At the r2SCAN meta-GGA level, B4MnU (Pbam) shows a volume per atom of 9.9 Å3/atom.